Computed values

Crystal, Space group, Theory, Result, observed
La3SnSi, Cmmm, r2SCAN+rVV10, calculated density 6.09 g/cc; ΔE vs. competing phases 52 meV/atom; cohesive energy 4.96 eV/atom; DOS at EF 0.73 per eV per atom, -
Ag2MgSiS4, I-42m, r²SCAN, calculated density 3.80 g/cc; ΔE vs. competing phases 29 meV/atom; cohesive energy 3.75 eV/atom, -
Ag2MnV2O7, P-42_1m, r2SCAN+U, calculated density 4.41 g/cc; ΔE vs. competing phases 83 meV/atom, -
Rb2VO3, Cmcm, r2SCAN+U, calculated density 4.39 g/cc; ΔE vs. competing phases 20 meV/atom, -
LaIr, P6_3/mmc, optB86b-vdW, calculated density 11.08 g/cc; ΔE vs. competing phases 6 meV/atom; DOS at EF 0.37 per eV per atom, -
LiZnF3, R3c, r²SCAN, calculated density 4.21 g/cc; ΔE vs. competing phases 6 meV/atom; cohesive energy 3.95 eV/atom, -
Tm2CdIn5, P4/mmm, r²SCAN, calculated density 9.05 g/cc; ΔE vs. competing phases -2 meV/atom; DOS at EF 0.37 per eV per atom, -
CuIn2AsS2, I-4m2, r²SCAN, calculated density 5.08 g/cc; ΔE vs. competing phases 34 meV/atom; cohesive energy 3.43 eV/atom; DOS at EF 0.00 per eV per atom, -
caesium hypophosphite, Pnma, r²SCAN, calculated density 2.96 g/cc; ΔE vs. competing phases 41 meV/atom; cohesive energy 3.85 eV/atom, -
olivine-type sodium fluoroberyllate, -, r2SCAN+rVV10, calculated density 2.58 g/cc; ΔE vs. competing phases -25 meV/atom; cohesive energy 4.66 eV/atom, "density = 2.47 g/cm³ (orthorhombic, 298 K)"
CaTb2S4, I-42d, r²SCAN, calculated density 5.46 g/cc; ΔE vs. competing phases 25 meV/atom, -
Fe15GaGe4, P4/mmm, r²SCAN, calculated density 8.13 g/cc; ΔE vs. competing phases 0 meV/atom; cohesive energy 4.50 eV/atom; DOS at EF 0.38 per eV per atom, -
La4Mg3Al, R-3m, r²SCAN, calculated density 4.48 g/cc; ΔE vs. competing phases 17 meV/atom; cohesive energy 3.25 eV/atom; DOS at EF 1.09 per eV per atom, -
ordered inverse spinel dimagnesium titanate, -, r2SCAN+U, calculated density 3.54 g/cc; ΔE vs. competing phases 4 meV/atom, density = 3.52 g/cm³ (tetragonal)
marcasite-type NiSe2, Pnnm, GGA-PBEsol, calculated density 6.95 g/cc; ΔE vs. competing phases 33 meV/atom; DOS at EF 0.57 per eV per atom, "density = 6.73 g/cm³ (marcasite, from X-ray cell)"
La3Cu4Ga4, Immm, r²SCAN, calculated density 6.92 g/cc; ΔE vs. competing phases 35 meV/atom; cohesive energy 4.00 eV/atom; DOS at EF 0.80 per eV per atom, -
Pb3GeTe4, P4/mmm, r2SCAN+rVV10, calculated density 7.69 g/cc; ΔE vs. competing phases 55 meV/atom; cohesive energy 3.23 eV/atom, -
VOs, Pm-3m, r²SCAN, calculated density 14.69 g/cc; ΔE vs. competing phases 13 meV/atom; cohesive energy 6.72 eV/atom; DOS at EF 0.76 per eV per atom, -
brownmillerite Ca2Cr2O5, -, r2SCAN+U, calculated density 3.98 g/cc; ΔE vs. competing phases 157 meV/atom, -
3R-Nb2CS2, -, optB86b-vdW, calculated density 5.48 g/cc; ΔE vs. competing phases 9 meV/atom; DOS at EF 0.30 per eV per atom, -
Na2ZnGe3, Cm, r²SCAN, calculated density 4.55 g/cc; ΔE vs. competing phases 30 meV/atom; cohesive energy 2.68 eV/atom; DOS at EF 0.17 per eV per atom, -
monoclinic germanium monoarsenide, -, r2SCAN+rVV10, calculated density 5.19 g/cc; ΔE vs. competing phases -12 meV/atom; cohesive energy 3.62 eV/atom, "density = 5.37 g/cm³ (SiAs type, directly measured density)"
Fe7Co4Ga, P4/mmm, r²SCAN, calculated density 8.36 g/cc; ΔE vs. competing phases 20 meV/atom; cohesive energy 4.70 eV/atom; DOS at EF 0.35 per eV per atom, -
Mg5VN5, Pbcm, r²SCAN, calculated density 3.21 g/cc; ΔE vs. competing phases 23 meV/atom; cohesive energy 4.41 eV/atom, -